Simulation summary

Within r2SCAN, Sc3Si5(11-20)/Si(001) contact with Al dopant atoms on interfacial Si sites (0.56×10¹⁴ per cm²) (remark: a nearly equal site gives another shift; the reference site may not be converged; an idealized interface; this method failed its lab check) is found to have a segregation energy (from the interior of Si) of -0.98 eV and a segregation energy (from the interior of Sc3Si5) of 0.10 eV. Within r2SCAN, Mo in place of Ni at the interface of NiSi2(111) on Si(111), type B (1.95×10¹⁴ per cm²) (remark: another sort of site lies lower; a nearly equal site gives another shift; a lone dopant may differ; an idealized interface; this method failed its lab check) is found to have a segregation energy (from the interior of NiSi2) of 0.54 eV and a shift of the electron barrier (doped less clean) of -0.49 eV.